AgIn3As2S2 in P-4m2, (001) surface, terminated by a half-occupied layer of Ag over S, from the bulk band edges / r2SCAN+rVV10 / electron affinity: 5.24 eV
MnTe2S6 in C2/m, (20-1) surface, terminated by 2 S over S, from the bulk band edges / HSE06 / electron affinity: 5.57 eV
Be2SnSiP4 in I-4, (001) surface, terminated by a half-occupied layer of BeSn over 2 P, from the bulk band edges / r2SCAN / electron affinity: 3.85 eV
ordered Ca2Ge0.5Si0.5 in R-3m, (0001) surface, terminated by Ca over Si, from the bulk band edges / r2SCAN / electron affinity: 2.15 eV
La2ZnTiO6 in P21/c, (10-1) surface, ending in O over O and O, from the bulk band edges / HSE06 / electron affinity: 1.91 eV
Bi3VO7 in P-1, (001) surface, terminated by Bi over O, from the bulk band edges / r2SCAN / electron affinity: 3.20 eV
Ca2TaN3 in Cmc21, (100) surface, terminated by Ca over N, from the bulk band edges / r2SCAN / electron affinity: -0.22 eV
ordered Rb0.5Li0.5F in C2/c, (001) surface, terminated by Rb over F, from the bulk band edges / HSE06 / electron affinity: -0.59 eV
YP5 in P21/m, (100) surface, ending in half a plane of Y over 3 P, from the bulk band edges / r2SCAN / electron affinity: 4.30 eV
Ca2HfS4 in Cmmm, (201) surface, terminated by S over Ca2HfS2, from the bulk band edges / HSE06 / electron affinity: 3.17 eV
YGaO3 in C2/c, (001) surface, ending in O over O and O, from the bulk band edges / r2SCAN / electron affinity: 2.23 eV
C12H24MgO2 in P-1, (001) surface, terminated by H over H2C, from the bulk band edges / r2SCAN+rVV10 / electron affinity: 0.20 eV
Nb2S9 in P-1, (1-10) surface, terminated by S over S and 2 S, from the bulk band edges / r2SCAN+rVV10 / electron affinity: 3.81 eV
CoSb2O6 in P42/mnm, (001) surface, ending in SbO2 over SbO2, from the bulk band edges / HSE06 / electron affinity: 4.43 eV
apatite-type Sr10(PO4)6S, (01-11) surface, terminated by O over Sr and O, from the bulk band edges / r2SCAN / electron affinity: 0.72 eV
Mn(SeO3)2 in P21/c, (001) surface, terminated by O over Se, from the bulk band edges / r2SCAN+U / electron affinity: 6.28 eV
BiMoO4F in C2/m, (001) surface, terminated by Bi over O2F, from the bulk band edges / HSE06 / electron affinity: 2.91 eV
orthorhombic YFeO3, (121) surface, terminated by O over 2 O, O and O, from the bulk band edges / HSE06 / electron affinity: 3.48 eV
hexagonal InGaO3, (10-10) surface, terminated by GaO2 over In2O2, from the bulk band edges / r2SCAN / electron affinity: 4.36 eV
51R-SiC in R3m, (01-12) surface, terminated by a half-occupied layer of Si2C2 over SiC (out of Si3C3), Si4C4 (out of Si5C5), Si3C2 (out of Si3C3) and Si2C2, from the bulk band edges / HSE06 / electron affinity: 3.29 eV [measured: SiC (6H, P63mc): electron affinity 3.8 eV]
Ba3SiI2 in Fddd, (010) surface, terminated by Ba over BaSiI2, from the bulk band edges / HSE06 / electron affinity: 2.11 eV
Sr3NiPtO6 in R-3c, (10-11) surface, terminated by Sr over O, from the bulk band edges / HSE06 / electron affinity: 0.41 eV
Ag2AlBSe4 in I-4, (101) surface, terminated by Ag over Se, from the bulk band edges / r2SCAN / electron affinity: 3.70 eV
Cu2MoO4 in Fddd, (111) surface, terminated by a half-occupied layer of Cu over CuO3, from the bulk band edges / r2SCAN / electron affinity: 3.78 eV